When Si0.62Mg0.17Y0.11Al0.1O0.593N0.755 glass is calculated with r²SCAN+rVV10 (remark: a learned potential made the glass), the optical dielectric constant is 3.54 and the static permittivity εs is 10.1.
We ran r²SCAN+rVV10 on Si0.9Zr0.1O0.348N1.101 glass (remark: a learned potential made the glass) and found that its optical dielectric constant is 4.06 and its static permittivity εs is 9.12.
We ran r²SCAN+rVV10 on 79.5HfO2·20.5Al2O3 glass (remark: a learned potential made the glass) and found that its optical dielectric constant is 3.91 and its static permittivity εs is 16.5.
When Ge42Te20S38 glass is calculated with r²SCAN+rVV10 (remark: a learned potential made the glass), the optical dielectric constant is 9.29 and the static permittivity εs is 18.0.
We ran r²SCAN+rVV10 on amorphous In53Ge22Zn13Al12 oxide (remark: a learned potential made the glass) and found that its optical dielectric constant is 3.86 and its static permittivity εs is 12.3.
We ran r²SCAN+rVV10 on (SnO2)0.66(ZnO)0.34 glass (remark: a learned potential made the glass) and found that its optical dielectric constant is 4.28 and its static permittivity εs is 14.0.
We ran r²SCAN+rVV10 on Ga28.57Zn14.29O57.14 glass (remark: a learned potential made the glass) and found that its optical dielectric constant is 3.69 and its static permittivity εs is 11.7.
When Si0.88Al0.12O1.031N0.606 glass is calculated with r²SCAN+rVV10 (remark: a learned potential made the glass), the optical dielectric constant is 2.91 and the static permittivity εs is 6.00.
We ran r²SCAN+rVV10 on Ge42Se30S28 glass (remark: a learned potential made the glass) and found that its optical dielectric constant is 7.59 and its static permittivity εs is 14.1.
We ran r²SCAN+rVV10 on 33.3Ta2O5·40TiO2·26.7PbO glass (remark: a learned potential made the glass) and found that its optical dielectric constant is 4.78 and its static permittivity εs is 28.5.
When amorphous Sn75W13In12 oxide is calculated with r²SCAN+rVV10 (remark: a learned potential made the glass), the optical dielectric constant is 4.34 and the static permittivity εs is 15.3.
We ran r²SCAN+rVV10 on amorphous Al72Ti15Te13 oxide (remark: a learned potential made the glass) and found that its optical dielectric constant is 3.48 and its static permittivity εs is 12.6.
We ran r²SCAN+rVV10 on 53.8Ta2O5·26.2HfO2·20TiO2 glass (remark: a learned potential made the glass) and found that its optical dielectric constant is 4.30 and its static permittivity εs is 19.3.
We ran r²SCAN+rVV10 on 58.8ZrO2·17.6La2O3·23.5HfO2 glass (remark: a learned potential made the glass) and found that its optical dielectric constant is 4.49 and its static permittivity εs is 25.9.
We ran r²SCAN+rVV10 on 68SiO2·32MgO glass (remark: a learned potential made the glass) and found that its optical dielectric constant is 2.41 and its static permittivity εs is 5.99.
We ran r²SCAN+rVV10 on amorphous Al42Y33Hf25 oxide (remark: a learned potential made the glass) and found that its optical dielectric constant is 3.63 and its static permittivity εs is 15.0.
We ran r²SCAN+rVV10 on Si0.55Y0.36Ca0.09O0.643N0.725 glass (remark: a learned potential made the glass) and found that its optical dielectric constant is 3.94 and its static permittivity εs is 13.0.
We ran r²SCAN+rVV10 on 42.1SiO2·18.4Al2O3·13.2B2O3·26.3ZnO glass (remark: a learned potential made the glass) and found that its optical dielectric constant is 2.54 and its static permittivity εs is 6.14.
We ran r²SCAN+rVV10 on 78TiO2·22Y2O3 glass (remark: a learned potential made the glass) and found that its optical dielectric constant is 4.87 and its static permittivity εs is 23.8.
We ran r²SCAN+rVV10 on amorphous Ge25Sb18Se57 (remark: a learned potential made the glass) and found that its optical dielectric constant is 9.50 and its static permittivity εs is 19.6.
When 33.3La2O3·53.3ZrO2·13.3HfO2 glass is calculated with r²SCAN+rVV10 (remark: a learned potential made the glass), the optical dielectric constant is 4.41 and the static permittivity εs is 24.9.
When amorphous Hf54La46 oxide is calculated with r²SCAN+rVV10 (remark: a learned potential made the glass), the optical dielectric constant is 4.25 and the static permittivity εs is 24.2.
When amorphous Si64Zn23Zr13 oxide is calculated with r²SCAN+rVV10 (remark: a learned potential made the glass), the optical dielectric constant is 2.71 and the static permittivity εs is 6.62.
When 75SiO2·18.8P2O5·6.3Al2O3 glass is calculated with r²SCAN+rVV10 (remark: a learned potential made the glass), the optical dielectric constant is 2.19 and the static permittivity εs is 4.20.
When 31.1Ta2O5·24.6Nb2O5·36.1ZrO2·8.2Y2O3 glass is calculated with r²SCAN+rVV10 (remark: a learned potential made the glass), the optical dielectric constant is 4.32 and the static permittivity εs is 20.5.
We ran r²SCAN+rVV10 on 57.7SiO2·15.3B2O3·19.6ZnO·7.4La2O3 glass (remark: a learned potential made the glass) and found that its optical dielectric constant is 2.59 and its static permittivity εs is 6.97.
When 81.6HfO2·11.7La2O3·6.7TiO2 glass is calculated with r²SCAN+rVV10 (remark: a learned potential made the glass), the optical dielectric constant is 4.34 and the static permittivity εs is 21.0.
When 85.1TiO2·11.5Nb2O5·3.4Ta2O5 glass is calculated with r²SCAN+rVV10 (remark: a learned potential made the glass), the optical dielectric constant is 5.45 and the static permittivity εs is 33.9.
We ran r²SCAN+rVV10 on Si0.51B0.29Ba0.2O1.183N0.315 glass (remark: a learned potential made the glass) and found that its optical dielectric constant is 2.73 and its static permittivity εs is 8.16.
When amorphous Si60H40 at 2.170 g/cm³ is calculated with r²SCAN+rVV10 (remark: a learned potential made the glass), the optical dielectric constant is 11.3 and the static permittivity εs is 13.3.
We ran r²SCAN+rVV10 on 57.5HfO2·19.8Y2O3·22.8SiO2 glass (remark: a learned potential made the glass) and found that its optical dielectric constant is 3.77 and its static permittivity εs is 16.1.
We ran r²SCAN+rVV10 on amorphous In41Sn32Zn27 oxide (remark: a learned potential made the glass) and found that its optical dielectric constant is 4.39 and its static permittivity εs is 15.6.